Computed values

Formula & Space group & System & Functional & Remark & Result \\
\hline
WC & P-6m2 & WC-type structure, under a constant hydrostatic pressure of 8 GPa, in tension along [2-1-10], other stresses relaxed, stress and strain counted from the hydrostatic state & GGA-PBEsol & - & Cauchy stress at 1% tensile strain 6.36 GPa; Cauchy stress at 2.5% tensile strain 15.3 GPa; Cauchy stress at 5% tensile strain 28.1 GPa; Cauchy stress at 7.5% tensile strain 39.2 GPa; Cauchy stress at 10% tensile strain 48.5 GPa; Cauchy stress at 12.5% tensile strain 55.7 GPa \\
Ga2O3 & R-3c & corundum-type structure, in tension along [2-1-10], other stresses relaxed & GGA-PBEsol & past the first instability in r2SCAN & Cauchy stress at 11.9% tensile strain 24.3 GPa; Cauchy stress at 12.5% tensile strain 24.2 GPa; Cauchy stress at 13.1% tensile strain 23.8 GPa; Cauchy stress at 13.8% tensile strain 23.0 GPa; Cauchy stress at 15% tensile strain 19.4 GPa \\